DFT results

## AgKN₂S₆ in R3m
r2SCAN results
theoretical energy band gap: 0.00 eV

## VInF3 in Pm-3m, -2% biaxial strain in the (111) plane
HSE06 results
net magnetization: 0.00 μB/atom

## Ga₂La₂TeSe₃ in Pm
PET-OMat-S (machine-learned potential) results
shear modulus (VRH average): 32.33 GPa
VRH Young's modulus: 80.75 GPa
highest zone-center phonon frequency of the computed cell: 196.0 1/cm
excess enthalpy over a mechanical mixture of Pmc21 LaGaSe₂ and Pmc21 LaGaTe₂: 3.537 meV/atom
ν_VRH: 0.249
longitudinal acoustic velocity (polycrystalline average): 3.955 km/s

## InBaO₃ in Pm3̄m
SOGGA results
N(E) within ~0.4 eV of E_F: 0.870 states/eV per atom

## Ta3TiCo2 in Fmm2
LDA results
N(E) within ~0.4 eV of E_F: 0.991 states/eV per atom

## Sr2ZnTe2F2 in P-4m2, +3.6% biaxial strain in the (100) plane
r2SCAN results
theoretical energy band gap: 1.69 eV

## MoW₂ in Cmmm
r2SCAN results
electron-phonon coupling constant λ: 0.305
conduction-electron mean free path at 300 K: 15.65 nm

## AlGaIn₂P₄ in Cm
r2SCAN results
remark: without LO-TO splitting
highest phonon wavenumber at q = 0 (without LO–TO splitting): 425 1/cm

## ZnGeO3 in Pmma
r2SCAN results
remark: doubtful: it includes the strain energy of another functional's geometry
formation energy from the elements: -1.68 eV per atom

## ScZnAgSe₃ in Cm, in the AgZnGaSe₃ lattice
HSE06 results
lowest zone-centre optic mode frequency (negative when imaginary): 15.61 1/cm

## YLi₃As₂ in P3̄m1
PET-MAD-S 1.6 (machine-learned potential) results
formation energy from the elements: -1.16 eV per atom

## Ni₂TiSi₂ in I4/mmm, 10 GPa
HSE06 results
N(E) within ~0.2 eV of E_F: 0.516 states/eV per atom

## AuYSe₂ in C2/m
PET-OMAD-S (machine-learned potential) results
volume per atom: 29.3 Å3/atom

## PtTiZrS₆ in P3m1
MGGAC results
theoretical energy band gap: 0.63 eV

## W₂VTiN₄ in Amm2
PET-OMAD-S (machine-learned potential) results
remark: without LO-TO splitting
highest phonon wavenumber at q = 0 (without LO–TO splitting): 661 1/cm

## Al₃InAsSb₃ in Cm, 2 GPa
QSGW results
theoretical lowest direct bandgap: 1.498 eV